The (001) surface of CaFeB in P4/nmm was studied in r²SCAN+rVV10, where its surface energy γ equals 0.66 J/m2. Fe3 Ga1 Si2 in #191 was studied in r²SCAN+rVV10, where its E_f equals -0.21 eV/atom. The (001) surface of Sr3Al2O6 in I4/mmm was studied in r²SCAN, where its ionization potential (IP) equals 3.66 eV. N3 P1 Si1 in #9 was studied in derived from the RPA on the volume (on r²SCAN's orbitals), where its RPA mass density equals 3.001 g/cc. Within r²SCAN, ordered BeTe0.75Se0.25 in #115 is found to have an incompressibility of 63 GPa. Within r²SCANh, SrV3O7 in Pmmn is found to have a net spin moment of 0.00 μB/atom. Ni3 P2 Zr1 in #12 (double counting: fixed, bands: r2scan, kelvin: 600) was studied in r²SCAN+DMFT at 600 K with a fixed double counting, where its proportion of states on the magnetic ions at the poorer edge of the DMFT band gap, defined as 0 if the gap is absent or set by a broad band equals 0.00 %. Within r²SCAN, C2 Ta1 Zr2 in #15 is found to have a mean atomic volume of 14.8 Å³/atom.